Relaxed structures from a DFT study of Ga on Hf's site next to La on Hf's site in HfZrO4 (Pc); polar orthorhombic phase, Hf and Zr in alternate (001) planes

They can include metastable forms, forms that only their symmetry keeps from distorting, and reference structures, such as a clean host or a free molecule. Many lattices were held, and may come from another functional. Learned potentials proposed many of the starting structures, and made any amorphous part.

A supercell with the defect (1 Ga, 22 Hf, 1 La, 96 O and 24 Zr atoms, charge -1, net moment 1 μB), relaxed in HSE06:
144
Lattice="-5.2731 -10.1022 5.0861 -5.25 5.0511 -10.1482 5.2808 -5.0511 -10.1641" pbc="T T T"
Zr -0.139 -1.199 -17.757
O -1.354 -4.84 -16.495
O -1.389 0.188 -16.453
O -0.7 -2.187 -15.933
Hf -2.394 -6.192 -15.235
Hf 0.207 -3.874 -15.24
Hf -2.435 -1.178 -15.202
O -3.806 -5.223 -13.959
O -1.172 -4.846 -13.958
O -3.816 -0.165 -13.956
O -1.187 0.201 -13.949
O -1.892 -7.229 -13.442
O -4.531 -2.854 -13.393
O 0.704 -2.865 -13.428
O -1.927 -2.165 -13.411
O -4.482 -7.845 -13.161
Zr -2.776 -8.909 -12.664
Zr -0.152 -6.238 -12.691
Zr -2.77 -3.855 -12.669
Zr 2.447 -3.849 -12.714
Zr -0.141 -1.159 -12.685
Zr -2.783 1.199 -12.664
Zr -5.435 -6.165 -12.635
O 3.737 -4.963 -11.492
O -4.034 -10.291 -11.398
O -1.385 -9.931 -11.436
O -4.038 -5.219 -11.383
O 1.179 -5.218 -11.414
O -1.422 -4.875 -11.401
O -4.044 -0.181 -11.403
O -1.426 0.178 -11.403
O -0.719 -7.245 -10.874
O -3.341 -2.854 -10.851
O -5.97 -2.194 -10.868
O -0.706 -2.195 -10.87
O -3.299 -7.948 -10.759
O -5.984 -7.216 -10.819
O 1.933 -2.888 -10.825
O -3.343 2.178 -10.833
Hf -2.457 -11.273 -10.173
Hf -5.083 -8.916 -10.153
Hf 0.187 -8.924 -10.193
Hf 2.784 -6.257 -10.146
Hf -2.45 -6.231 -10.118
Hf -5.08 -3.864 -10.12
Hf 0.169 -3.883 -10.142
Hf -2.441 -1.176 -10.144
Hf -5.082 1.183 -10.137
O -1.231 -9.901 -8.95
O -3.847 -10.294 -8.905
O 1.384 -5.275 -8.885
O -3.832 -5.228 -8.873
O -6.459 -4.867 -8.865
O -1.205 -4.872 -8.874
O -3.818 -0.185 -8.885
O -6.458 0.165 -8.886
O -1.176 0.172 -8.894
O 3.942 -4.982 -8.81
O -1.924 -12.276 -8.373
O 0.693 -7.943 -8.364
O 3.341 -7.299 -8.364
O -7.176 -2.179 -8.364
O -4.581 -7.914 -8.338
O -7.213 -7.209 -8.316
O -1.939 -7.209 -8.299
O -4.55 -2.87 -8.334
O 0.724 -2.885 -8.341
O -1.919 -2.182 -8.346
O -4.562 2.164 -8.326
Zr -0.17 -11.186 -7.705
Zr -2.856 -8.917 -7.616
Zr 2.476 -8.937 -7.615
Zr -0.162 -6.262 -7.593
Zr -5.427 -6.222 -7.587
Zr -8.053 -3.859 -7.596
Zr -2.779 -3.869 -7.596
Zr 2.458 -3.929 -7.6
Zr -5.405 -1.18 -7.606
Zr -0.144 -1.189 -7.618
Zr -2.772 1.181 -7.618
O 1.273 -10.29 -6.353
O -4.099 -10.198 -6.398
O -1.237 -9.69 -6.428
O -9.231 -5.305 -6.384
O -4.038 -5.223 -6.329
O 1.225 -5.237 -6.324
O -1.402 -4.863 -6.326
O -6.652 -4.835 -6.318
O -4.019 -0.182 -6.335
O -1.394 0.187 -6.342
O -8.517 -2.766 -5.855
O -1.002 -11.672 -5.806
O -3.358 -7.882 -5.798
O 1.921 -7.901 -5.797
O -6 -7.242 -5.792
O -3.336 -2.858 -5.786
O 1.912 -2.853 -5.795
O -5.93 -2.157 -5.78
O -0.713 -2.191 -5.805
O -3.35 2.189 -5.797
O -0.694 -7.223 -5.741
La 0.013 -13.768 -5.064
Hf -5.085 -8.923 -5.089
Hf -7.746 -6.191 -5.067
Hf -2.441 -6.227 -5.068
Hf -5.084 -3.866 -5.065
Hf 0.184 -3.865 -5.065
Hf -2.44 -1.173 -5.072
Hf 0.203 -8.948 -5.044
Ga -2.649 -11.507 -4.813
O -3.809 -10.354 -3.872
O -3.834 -5.235 -3.819
O -6.458 -4.879 -3.813
O -1.196 -4.861 -3.812
O -3.837 -0.183 -3.814
O -1.206 0.189 -3.827
O -1.197 -9.838 -3.742
O -9.086 -5.245 -3.748
O -1.858 -12.379 -3.296
O -4.552 -7.965 -3.272
O -7.19 -7.239 -3.258
O -4.562 -2.876 -3.259
O 0.695 -2.859 -3.267
O -1.93 -2.194 -3.296
O -1.949 -7.193 -3.24
Zr -2.77 -8.931 -2.566
Zr -5.422 -6.251 -2.544
Zr -0.156 -6.228 -2.535
Zr -2.786 -3.875 -2.55
Zr -0.165 -1.169 -2.522
O -4.049 -10.275 -1.291
O -4.047 -5.241 -1.275
O -1.417 -4.861 -1.259
O -1.437 -9.907 -1.218
O -3.364 -7.907 -0.698
O -5.989 -7.24 -0.713
O -3.374 -2.865 -0.739
O -0.732 -2.196 -0.708
Hf -2.471 -11.277 0.028
Hf -5.093 -8.923 0.004
Hf -2.446 -6.237 -0.008
O -3.857 -10.248 1.232
O -3.856 -5.232 1.235
O -4.621 -7.915 1.887
